Computed values

IrCl(CO)2* → IrCl(CO)* + CO* reaction on silicon-terminated IrSi(011) (axes b < a < c)
functional: optB88-vdW//rev-vdW-DF2
remark: the same calculation in rev-vdW-DF2 missed its lab check
barrier height from the adsorbed reactant to the transition state: 0.59 eV

SiCl2CH3* dissociation to SiClCH3* + Cl* at the (110) surface of molybdenum
functional: optB88-vdW//rev-vdW-DF2
remark: the same calculation in rev-vdW-DF2 missed its lab check; further bonds break past the saddle; the top lies below the separated reactants or products
barrier height from the adsorbed reactant to the transition state: -0.01 eV

splitting of surface-bound HCl into adsorbed chlorine and hydrogen atoms on Si-terminated CoSi2(111)
functional: RPBE//rev-vdW-DF2
barrier height from the adsorbed reactant to the transition state: 0.37 eV
apparent activation energy relative to the gas-phase reactant: 0.37 eV

dissociation of SiF* into F* and Si* on Si-terminated C54 TiSi2(111)
functional: rev-vdW-DF2
remark: this method missed its lab check; the surface itself rearranges
barrier height from the adsorbed reactant to the transition state: 0.95 eV

the reaction SiF3* → SiF2* + F* on Si-terminated MnP-type RhSi(011) (axes b < a < c)
functional: rev-vdW-DF2
remark: this method missed its lab check
barrier height from the adsorbed reactant to the transition state: 0.11 eV

reaction Al(CH3)3* → Al(CH3)2* + CH3* on Al-terminated θ-CuAl2(001) precovered with 1.6 hfac per nm², 1.83 nm² cell, hfac: hexafluoroacetylacetonate
functional: RPBE//rev-vdW-DF2
remark: the surface itself rearranges; the barrier may be far too high, as the path may not begin at the reactant's lowest pose; the layer rearranges into a higher form than its reference, and a lower one may exist
barrier height from the adsorbed reactant to the transition state: 0.65 eV

the reaction CCO* → CO* + C* on Rh(111)
functional: RPBE//rev-vdW-DF2
barrier height from the adsorbed reactant to the transition state: 0.60 eV

I scission step SiI3OC(CH3)(CHC(CH3)(O))* → SiI2OC(CH3)(CHC(CH3)(O))* + I* on the Ni/Si termination of NiSi(111)
functional: optB88-vdW//rev-vdW-DF2
remark: the same calculation in rev-vdW-DF2 missed its lab check; a lower, chelated state may have been missed; the barrier may be too low, as DFT didn't follow the whole path
barrier height from the adsorbed reactant to the transition state: 0.11 eV

ligand-dissociation step Ru(cyclo[C(CH2CH2)CHCHCHCHCH])(CH2CHCHCH2)* ⟶ Ru(CH2CHCHCH2)* + cyclo[C(CH2CH2)CHCHCHCHCH]* at the Ru(10-15) surface
functional: r²SCAN+rVV10//rev-vdW-DF2
remark: the same calculation in rev-vdW-DF2 missed its lab check; a bond is so stretched that an adsorbate may be little more than its pieces; the barrier may be too low, as DFT didn't follow the whole path
barrier height from the adsorbed reactant to the transition state: 0.26 eV

H atom transfer from adsorbed Ti(CH3) to the Al-terminated Al3Ti(110) surface, leaving Ti(CH2)*
functional: RPBE//rev-vdW-DF2
remark: the barrier may be too low, as DFT didn't follow the whole path
barrier height from the adsorbed reactant to the transition state: 0.86 eV

OCHC(O)O* dissociation to CHC(O)O* + O* at the (111) surface of copper
functional: optB88-vdW//rev-vdW-DF2
remark: the same calculation in rev-vdW-DF2 missed its lab check
barrier height from the adsorbed reactant to the transition state: 1.84 eV

the reaction CH3CHC* → CH2CHC* + H* on Al-terminated Al3Ta(110)
functional: optB88-vdW//rev-vdW-DF2
remark: the same calculation in rev-vdW-DF2 missed its lab check
barrier height from the adsorbed reactant to the transition state: 1.30 eV

scission of surface-bound Ti(NH)I4 into surface-bound TiI4 and NH on the N/Ti termination of TiN(100)
functional: optB88-vdW//rev-vdW-DF2
remark: the same calculation in rev-vdW-DF2 missed its lab check; the saddle has no imaginary mode on a rigid slab; the top lies below the separated reactants or products
barrier height from the adsorbed reactant to the transition state: 2.09 eV

the reaction chain-C6* → CCCCC* + C* on Al-terminated γ-TiAl(110), chain-C6: a chain of bare carbon atoms
functional: r²SCAN+rVV10//rev-vdW-DF2
remark: the same calculation in rev-vdW-DF2 missed its lab check; the surface itself rearranges; a much lower path may exist; the slab's lower magnetic state isn't used
barrier height from the adsorbed reactant to the transition state: 1.57 eV

reaction Nb(N(CH3)2)5* → Nb(CH3NCH2)(N(CH3)2)4* + H* on Si-terminated NbSi2(10-12)
functional: rev-vdW-DF2
remark: this method missed its lab check
barrier height from the adsorbed reactant to the transition state: 0.30 eV
apparent activation energy relative to the gas-phase reactant: -0.67 eV

the reaction Ir(CH3CH(CH2)CH3)F5* → Ir(CH3C(CH2)CH3)F5* + H* on Al/Ir-terminated IrAl(110)
functional: r²SCAN+rVV10//rev-vdW-DF2
remark: the same calculation in rev-vdW-DF2 missed its lab check; a bond is so stretched that an adsorbate may be little more than its pieces
barrier height from the adsorbed reactant to the transition state: 0.72 eV

reaction Ir(MeCp)(chd)* → Ir(chd)* + (MeCp)* on Ir(111) precovered with 3.7 NH per nm², 1.61 nm² cell, chd: 1,3-cyclohexadiene
functional: RPBE//rev-vdW-DF2
remark: the search may have missed a lower arrangement of the layer; DFT didn't follow the whole path; the reactant is unbound in this method, so this means little
barrier height from the adsorbed reactant to the transition state: 1.72 eV

reaction Ni(EtCp)2* → Ni(EtCp)* + (EtCp)* on Ni-terminated δ-Ni2Si(100) (axes b < a < c)
functional: rev-vdW-DF2
remark: this method missed its lab check; the path may rise further; only an estimate, as no saddle converged
barrier height from the adsorbed reactant to the transition state: 0.74 eV
apparent activation energy relative to the gas-phase reactant: -1.36 eV

Br atom transfer from adsorbed SiBr2CH3 to the Si-terminated Mo3Si(110) surface, leaving SiBrCH3*
functional: r²SCAN+rVV10//rev-vdW-DF2
remark: the same calculation in rev-vdW-DF2 missed its lab check
barrier height from the adsorbed reactant to the transition state: 0.24 eV

the reaction Mo((CH3)3CN)2(N(CH3)2)(NH2)* → Mo((CH3)3CN)2(N(CH3)2)(NH)* + H* on Mo/N-terminated β-Mo2N(001)
functional: optB88-vdW//rev-vdW-DF2
remark: the same calculation in rev-vdW-DF2 missed its lab check; the program warned about an electronic state
barrier height from the adsorbed reactant to the transition state: 1.47 eV

F atom transfer from adsorbed Al(CH3)F2 to the Al-terminated RuAl(100) surface, leaving Al(CH3)F*
functional: optB88-vdW//rev-vdW-DF2
remark: the same calculation in rev-vdW-DF2 missed its lab check
barrier height from the adsorbed reactant to the transition state: 1.03 eV
apparent activation energy relative to the gas-phase reactant: -1.45 eV

CH3Cl* → CH3* + Cl* on Al/Sc-terminated Al3Sc(111)
functional: rev-vdW-DF2
remark: this method missed its lab check
barrier height from the adsorbed reactant to the transition state: 0.56 eV
apparent activation energy relative to the gas-phase reactant: -0.04 eV

H elimination from adsorbed cyclo[CH(SiH)CHCHCHCH] to adsorbed cyclo[CH(Si)CHCHCHCH] plus adsorbed H on the Si-terminated NiSi2(111) surface
functional: RPBE//rev-vdW-DF2
barrier height from the adsorbed reactant to the transition state: 0.72 eV

scission of surface-bound CH3CH into surface-bound CH3 and CH on the Co/Si termination of CoSi(100)
functional: r²SCAN+rVV10//rev-vdW-DF2
remark: the same calculation in rev-vdW-DF2 missed its lab check; the slab's lower magnetic state isn't used
barrier height from the adsorbed reactant to the transition state: 1.24 eV